Calculations on an O atom (bonded to 1 In, 2 Ga and 1 Zn; 3.29 Å from the defect) at an O vacancy holding one H (charge -1; as H on metal; the missing O was bonded to 1 In, 1 Ga and 1 Zn; nearest metals Ga at 1.8 Å, Zn at 2.1 Å, In at 2.6 Å, Zn at 2.7 Å and Zn at 3.3 Å) in amorphous-phase InGaZnO4 with HSE06 on r2SCAN geometries (remark: such values missed their lab check; a learned potential made the glass; it may ionize in a larger cell; metals trap two of the electrons, and in HSE06 such forms are almost never as stable as charge +1; includes a lasting rearrangement of the glass) yield a ¹⁷O quadrupole coupling constant (C_Q) of -2.75 MHz.

Calculations on a full inhibitor layer of butanethiol (bound by BuSH → C4H9S* + ½ H2) on pristine Pt(111) (1.67 nm² cell, 5.4 molecules per nm²) with r2SCAN+rVV10 yield a mean d(S-Pt) of the bonds to the surface of 2.38 Å, a mean Bader charge of the largest adsorbed fragment of a molecule of -0.05 e and a difference in cell dipole moment, inhibited minus uninhibited surface (positive if its positive end points outward) of 2.22 e Å.

Calculations on a vacancy on the vanadium sublattice in VSi2 in P6222 with r2SCAN (remark: this method missed its lab check on diffusion in compounds; uses lower magnetic states in which it wasn't relaxed) yield an effective E_f of the defect in stoichiometric material at 300 °C of 2.09 eV.

Calculations on gaseous HfI3 (name: hafnium triiodide) with r2SCAN-D4//ωB97X-D3(BJ) (remark: not checked against measurements; a ground state's spin is unsure; probably a little low, as the bonds to iodine come out too short) yield a vertical photodetachment energy of the anion of 1.54 eV.

With r2SCAN on r2SCAN+rVV10 geometries, we obtain for a surface W atom (bonded to 10 W, and to 2 C of the adsorbate; 0.2 Å above the adsorbate-free surface's top heavy atom; one of 2 alike) beside intact adsorbed Mo(CO)6 on bare W(110) surface (coverage 0.88 per nm²) (remark: at best metastable, as a reacted form is lower) a ground-state QTAIM charge of W of 0.42 e and a q_Bader(W) with the core hole (hole charge included) of -0.14 e.

Calculations on Mg2Ir5ZnB2 in P4/mbm (r2SCAN structure) with r2SCAN + spin-orbit coupling + Boltzmann transport with a constant mean free path (remark: the same calculation in r2SCAN missed its lab check; a component's sign depends on the scattering that is assumed; so anisotropic that a polycrystal's value can lie far from the mean) yield an ordinary R_H at 295 K (H ∥ a, low-field limit, negative if electron-like) of 2.70 ×10⁻¹⁰ m³/C, a normal Hall coefficient at 295 K in a weak magnetic field parallel to c (negative for n-type conduction) of 1.71 ×10⁻¹⁰ m³/C and a direction-averaged initial slope dρ_H/dB of the ordinary Hall resistivity at 295 K (negative if electron-like) of 2.37 ×10⁻¹⁰ m³/C.

Calculations on a Ga atom (bonded to 4 O; 2.70 Å from the defect) at interstitial H (charge -1; as H on metal; nearest metals Ga at 1.7 Å, In at 2.0 Å, Ga at 2.7 Å, In at 3.3 Å and In at 3.3 Å) in a-InGaO (In:Ga = 1:1) with HSE06 on r2SCAN geometries (remark: such values missed their lab check; a learned potential made the glass; usually not the lowest form at this charge; the sign means little, as η is near 1) yield a C_Q(⁷¹Ga) of 22.8 MHz.

Calculations on V_P at the (111) ISF in GaP in F-43m (charge +1, relative to its site in the bulk on the polar fault's lower-energy side) with PBEsol on rescaled r2SCAN geometries (VASP) (remark: not checked against measurements; a lower structure may be missing; uncertain by about 0.005 eV from the potential step across the fault) yield a site energy at 0.4 Å from the fault center toward the anion face (hexagonal stacking) of -0.079 eV and a relative energy of the site with local hexagonal stacking 2.8 Å from the fault midplane on the cation-face side of -0.014 eV.

Calculations on the gas-phase reaction Mo(MeCp)(CO)(NO) + Si(OH)2(OSiH3)2 → MoH(OSi(OH)(OSiH3)2)(MeCp)(CO)(NO) (second reactant: a molecular model of a geminal silanol; surface modeled: silica) with ωB97X-D3(BJ) yield a Hirshfeld partial charge on Mo in the reaction product of 0.51 e.

With transition-state theory on HSE06-D3(BJ)//r2SCAN+rVV10 (no better than guessing on published processes), we obtain for the initial uptake of bis(ethylcyclopentadienyl)ruthenium after the inhibitor ethanol (100 Pa; a layer with a one-molecule gap in each cell wherever it stays) on OH-terminated Cu2O(100) (5.6 bridging groups per nm², a model for native Cu oxide) relative to methyl-terminated amorphous SiO2 (2.8 Si-CH3 and 1.4 OH per nm², a model for SiOCH) (precursor at 10 Pa) (remark: r2SCAN+rVV10 missed its lab check on sticking probabilities; first steps on ideal surfaces, not a film's selectivity; one patch of a glass that a learned potential made; the slab may have a lower form; this approach missed its lab check on selectivity; uptake on SiOCH is rough; uptake on oxidised Cu is rough) an orders of magnitude in uptake-rate ratio, oxidized Cu over SiOCH, at 250 °C of 1.8 and an orders of magnitude in uptake-rate ratio, oxidized Cu over SiOCH, at 350 °C of 0.9.

Calculations on one CH4 molecule in a-SiCN:H (21 at.% H, Si46N32C26H28) (at one cell's lowest site, centred 2.19 Å from the nearest atom of the undisturbed glass, closest contact H to H 2.01 Å) with r2SCAN+rVV10 (remark: not checked against measurements; the glass is a bond-switching model; for the intact gas, which may also react with the glass) yield an E_sol (vs. free gas, < 0 if bound) of -0.39 eV and a ZPE correction to E_sol of 0.05 eV.

Calculations on gaseous HfFCl2 (name: dichlorofluorohafnium) with ωB97M-V//ωB97X-D3(BJ) yield a Hf 6s component of the MO hosting the attached electron after geometry relaxation of the anion of 47 %, a Hf 5d component of the MO hosting the attached electron after geometry relaxation of the anion of 46 %, a fraction of the relaxed anion's excess-electron orbital outside the occupied free-atom shells of 6 % and a root-mean-square orbital radius r_rms of the excess electron (relaxed anion) of 2.0 Å.

Calculations on the gas-phase dissociative ionization e⁻ + SnMe3(OSiH3) → SnMe2(OSiH3)⁺ + CH3 + 2 e⁻ with ωB97M-V//ωB97X-D3(BJ) (remark: not checked against measurements) yield a reaction threshold energy from thermochemistry at 0 K of 9.67 eV.

With r2SCAN+rVV10//rev-vdW-DF2, we obtain for the reaction SiHF* → SiH* + F* on Si-terminated TaSi2(10-12) (remark: not checked against measurements; the surface itself rearranges) a reaction energy with each species adsorbed separately of 0.04 eV.

With HISS, we obtain for nitrogen incorporated in place of oxygen in an amorphous Ga-Zn-O network (Ga-to-Zn ratio of 2 to 1) (at an O site originally bonded to Ga at 1.89 Å, Ga at 1.93 Å, Ga at 1.96 Å) (remark: a learned potential made the glass; not checked against measurements, and a related check on crystals missed; one site in one model; includes a lasting rearrangement of the glass) a reaction energy E_r for occupying the vacant O site from ½N2 (charge state going from 0 to -1, electron chemical potential at the CBM, negative if downhill) of -1.91 eV and a reaction energy E_r for occupying the vacant O site from ½N2 (charge state going from +2 to -1, electron chemical potential at the CBM, negative if downhill) of -2.32 eV.

With RPBE on r2SCAN+rVV10 geometries, we obtain for a shorted capacitor of wurtzite Zn0.67Mg0.33O (0001) between Pt(111) electrodes (8 cation planes thick, ordered alloy with zigzag chains of the rarer cation, fcc Pt strained to fit the film, abrupt single-domain model) (remark: not checked against measurements; a band edge may be pinned at the Fermi level) an E_z in the film (+z along the out-of-plane polarization) of 3.1 MV/cm.